Simulation summary

When AsCuS2 [P3m1] is calculated with PBEsol, the ρ is 4.747 g/cm³, the ⟨d_NN⟩ is 2.305 angstrom, the lattice parameter a is 3.674 angstrom, the unit-cell parameter c is 6.063 angstrom and the ⟨d⟩ from the As site to its 6 NNs is 2.589 angstrom.
We ran PBEsol on nickel (remark: doubtful) and found that its ρ is 9.387 g/cm³. Measurements on Ni (Fm-3m) find a density of 8.902 g/cm³ (cubic close-packed, 298 K).
When LaGa3 [Pm-3m] is calculated with PBEsol, the ρ is 6.809 g/cm³, the ⟨d_NN⟩ is 3.108 angstrom, the lattice parameter a is 4.395 angstrom and the ⟨d⟩ from the La site to its 12 NNs is 3.108 angstrom.
We ran r²SCAN on LiMoS2 [R-3m] and found that its ρ is 4.500 g/cm³, its ⟨d_NN⟩ is 2.486 angstrom, its lattice parameter a is 3.318 angstrom, its unit-cell parameter c is 19.39 angstrom and its ⟨d⟩ from the S site to its 6 NNs is 2.507 angstrom.